- AlTaCl8 (Cmcm): r2SCAN+rVV10 magnitude of the Ta quadrupole coupling constant 1891 MHz, highest-frequency Ta NQR line 395 MHz
- sodium calcium plutonium fluoride (NaCaPuF6) (No. 143): r2SCAN+U magnitude of the Ca quadrupole coupling constant 0.335 MHz, highest-frequency Ca NQR line 0.066 MHz
- Ti2PdAl8 intermetallic (No. 123): DFT (r2SCAN) magnitude of the Pd quadrupole coupling constant 71.1 MHz, highest-frequency Pd NQR line 21.3 MHz
- cesium nickel uranium oxide (Cs2NiU3O12) (No. 166): r2SCAN+U magnitude of the Ni quadrupole coupling constant 0.431 MHz, highest-frequency Ni NQR line 0.216 MHz, zz component of the U electric-field-gradient tensor in its principal axis system 29.9 ×10²¹ V/m², EFG asymmetry (U) 0.07
- KH2PO4 (No. 122): DFT (r2SCAN) magnitude of the O quadrupole coupling constant 5.63 MHz, highest-frequency O NQR line 1.60 MHz
- Zn(HF)2(AsF6)2 (No. 2): r2SCAN+rVV10 magnitude of the As quadrupole coupling constant 21.9 MHz, highest-frequency As NQR line 11.6 MHz, zz component of the H electric-field-gradient tensor in its principal axis system 3.07 ×10²¹ V/m², EFG asymmetry (H) 0.02, magnitude of the H quadrupole coupling constant 0.212 MHz, highest-frequency H NQR line 0.160 MHz
- scandium zirconium indium boride (Sc2ZrInB) (No. 123): DFT (r2SCAN) magnitude of the Zr quadrupole coupling constant 110 MHz, highest-frequency Zr NQR line 33.1 MHz, zz component of the In electric-field-gradient tensor in its principal axis system -0.16 ×10²¹ V/m², EFG asymmetry (In) 0.00, magnitude of the In quadrupole coupling constant 3.01 MHz, highest-frequency In NQR line 0.502 MHz
- magnesium aluminum molybdenum sulfide (Mg2Al3MoS8) (No. 166): DFT (r2SCAN) magnitude of the Al quadrupole coupling constant 0.928 MHz, highest-frequency Al NQR line 0.248 MHz, zz component of the Mo electric-field-gradient tensor in its principal axis system -2.17 ×10²¹ V/m², EFG asymmetry (Mo) 0.00, magnitude of the Mo quadrupole coupling constant 1.15 MHz, highest-frequency Mo NQR line 0.346 MHz